First-principles data

Compound, Space group, Case, Method, Result
MoWO6, P4mm, +1.5% uniaxial strain along [100], DFT-PBE, "energy difference ΔE with respect to the unstrained lattice 2.099 meV per atom; σ (uniaxial, tension positive) 3.088 GPa"
orthorhombic NbCuCs₂Se₄, Fddd, uniaxial strain ∥ [001]: +1.5%, DFT-PBEsol, "energy difference ΔE with respect to the unstrained lattice 0.347 meV per atom; σ (uniaxial, tension positive) 0.264 GPa"
monoclinic Zn₃MgO₄, Cm, "+2.4% biaxial strain in (100), no Poisson relaxation", DFT (r2SCAN), energy difference ΔE with respect to the unstrained lattice 13.32 meV per atom; avg. in-plane stress (+ = tension) 7.176 GPa
orthorhombic GaInCu₂O₄, Pnnm, "+2% biaxial strain in (100), no Poisson relaxation", DFT-PBE, energy difference ΔE with respect to the unstrained lattice 10.27 meV per atom; avg. in-plane stress (+ = tension) 6.442 GPa